CdInSbS (space group Cm) was studied in HISS+SOC, where its average volume per atom equals 29.9 Å³ per atom.